Li₂Ni₃(P₂O₇)₂ in P2₁/c, no. 14 was studied in r2SCAN+U, where its NN P–O separation equals 1.50 Å, its NN Li–O separation equals 1.92 Å and its NN Ni–O separation equals 2.03 Å.
Cu2Mg2(PO4)2(OH)2·5H2O in C2/c was studied in DFT-HSE06, where its calculated direct gap E_g^dir equals 4.36 eV.